We ran SOGGA on RhV5Si2 (No. 115) (on the lattice of V5RhGa2) and found that its density of states within about 0.2 eV of the Fermi energy is 0.741 states/eV per atom.
When Au2In2BiSb (P-4m2) (+3% biaxial strain in the (001) plane, other dimensions held) is calculated with HSE06, the density of states within about 0.2 eV of the Fermi energy is 0.337 states/eV per atom, the elastic strain energy is 21.20 meV atom⁻¹ and the mean in-plane normal stress in the tension-positive convention is 3.940 GPa.
When TaGe (Cmcm) is calculated with LDA, the density of states within about 0.2 eV of the Fermi energy is 0.630 states/eV per atom.
We ran PBEsol on MoGeSi (No. 12) and found that its density of states within about 0.2 eV of the Fermi energy is 0.131 states/eV per atom, its polycrystalline shear modulus in the Voigt-Reuss-Hill approximation is 169.1 GPa, its Young's modulus (Voigt–Reuss–Hill average) is 395.6 GPa, its Drude plasma energy ħω_p averaged over directions is 2.339 eV, its mean ρ0 × λ over crystal directions is 51.90 10⁻¹⁶ Ω m² and its Poisson's ratio (Hill) is 0.170.
We ran PBEsol on Ir8Mn (No. 139) and found that its density of states within about 0.2 eV of the Fermi energy is 0.818 states/eV per atom, its spin polarisation near the Fermi level is 3.53 %, its polycrystalline shear modulus in the Voigt-Reuss-Hill approximation is 232.7 GPa, its Young's modulus (Voigt–Reuss–Hill average) is 573.3 GPa, its single-crystal elastic constant C11 is 694.8 GPa and its single-crystal elastic constant C12 is 139.5 GPa.
We ran PBEsol+SOC on InAg2PdCo (No. 156) and found that its density of states within about 0.2 eV of the Fermi energy is 1.025 states/eV per atom, its maximum site-projected spin moment is 1.846 μB and its maximum on-site orbital magnetic moment (absolute value) is 0.172 μB.
We ran PBEsol on InGeGaTe3 (No. 156) and found that its density of states within about 0.2 eV of the Fermi energy is 0.445 states/eV per atom, its Drude plasma energy ħω_p averaged over directions is 4.482 eV, its unscreened plasma energy in the basal plane is 4.432 eV, its Drude ħω_p (c-axis component) is 4.582 eV, its mean ρ0 × λ over crystal directions is 20.01 10⁻¹⁶ Ω m² and its basal-plane ρλ is 20.28 10⁻¹⁶ Ω m².
When AuTa (No. 129) (-1.2% uniaxial strain along [100]) is calculated with r2SCAN, the density of states within about 0.2 eV of the Fermi energy is 0.718 states/eV per atom, the mean Fermi velocity ⟨vF⟩ is 5.391 10⁵ m/s and the uniaxial tensile stress (negative in compression) is -2.886 GPa.
When CuLaSi (No. 194) (-3% uniaxial strain along [11-20]) is calculated with r2SCAN, the density of states within about 0.2 eV of the Fermi energy is 0.535 states/eV per atom, the elastic strain energy is 8.477 meV atom⁻¹ and the uniaxial tensile stress (negative in compression) is -3.672 GPa.
We ran HSE06 on Sc4PAsBi2 (No. 10) and found that its density of states within about 0.2 eV of the Fermi energy is 0.150 states/eV per atom, its polycrystalline shear modulus in the Voigt-Reuss-Hill approximation is 46.90 GPa, its Young's modulus (Voigt–Reuss–Hill average) is 117.7 GPa, its Poisson's ratio (Hill) is 0.255, its polycrystalline longitudinal elastic wave velocity vl is 4.733 km s⁻¹ and its S-wave velocity of the polycrystalline material is 2.714 km s⁻¹.
When Ga2Pd3B (No. 25) is calculated with LDA, the density of states within about 0.2 eV of the Fermi energy is 0.352 states/eV per atom.
We ran TASK on GaRu3 (No. 139) and found that its density of states within about 0.2 eV of the Fermi energy is 1.060 states/eV per atom and its mean Fermi velocity ⟨vF⟩ is 3.898 10⁵ m/s.
We ran LDA (VWN) on PtTa7 (No. 139) (-1.5% uniaxial strain along [100], other dimensions held) and found that its density of states within about 0.2 eV of the Fermi energy is 0.687 states/eV per atom.
When Sc2TeS (No. 194) (-2.4% biaxial strain in the (0001) plane) is calculated with HSE06, the density of states within about 0.2 eV of the Fermi energy is 0.206 states/eV per atom, the elastic strain energy is 11.70 meV atom⁻¹ and the mean in-plane normal stress in the tension-positive convention is -3.814 GPa.
We ran r2SCAN on HfNb3P2 (I4mm) and found that its density of states within about 0.2 eV of the Fermi energy is 0.553 states/eV per atom, its Drude plasma energy ħω_p averaged over directions is 4.507 eV, its unscreened plasma energy in the basal plane is 4.440 eV, its Drude ħω_p (c-axis component) is 4.637 eV, its mean ρ0 × λ over crystal directions is 11.36 10⁻¹⁶ Ω m² and its basal-plane ρλ is 11.98 10⁻¹⁶ Ω m².
When RuAg3 (P-6m2) is calculated with WC, the density of states within about 0.2 eV of the Fermi energy is 0.764 states/eV per atom and the spin polarisation near the Fermi level is 3.52 %.
We ran r2SCAN on AlCuNiZr (No. 216) (+0.75% biaxial strain in the (001) plane) and found that its density of states within about 0.2 eV of the Fermi energy is 0.424 states/eV per atom, its mean Fermi velocity ⟨vF⟩ is 3.844 10⁵ m/s, its elastic strain energy is 0.817 meV atom⁻¹ and its mean in-plane normal stress in the tension-positive convention is 1.308 GPa.
When ZnPt3Y2 (No. 166) is calculated with r2SCAN, the density of states within about 0.2 eV of the Fermi energy is 0.456 states/eV per atom, the Drude plasma energy ħω_p averaged over directions is 4.197 eV, the unscreened plasma energy in the basal plane is 3.478 eV, the Drude ħω_p (c-axis component) is 5.353 eV, the mean ρ0 × λ over crystal directions is 15.40 10⁻¹⁶ Ω m² and the basal-plane ρλ is 21.24 10⁻¹⁶ Ω m².
When AlTi7N2 (No. 225) is calculated with r2SCAN, the density of states within about 0.2 eV of the Fermi energy is 0.997 states/eV per atom.
We ran LDA on SnCu2Ni (No. 38) and found that its density of states within about 0.2 eV of the Fermi energy is 0.447 states/eV per atom.
When ZrSe2 (No. 12) (on the lattice of ZrS2) is calculated with PBEsol, the density of states within about 0.2 eV of the Fermi energy is 0.144 states/eV per atom.
We ran r2SCAN on Pd2Nb (No. 71) and found that its density of states within about 0.2 eV of the Fermi energy is 0.589 states/eV per atom and its mean Fermi velocity ⟨vF⟩ is 5.710 10⁵ m/s.
We ran r²SCAN+rVV10 on PtNi2Si4 (R-3m) (at 3 GPa) and found that its density of states within about 0.2 eV of the Fermi energy is 0.250 states/eV per atom.
When PdIr2Ba (No. 160) is calculated with LDA, the density of states within about 0.2 eV of the Fermi energy is 1.090 states/eV per atom and the mean Fermi velocity ⟨vF⟩ is 2.322 10⁵ m/s.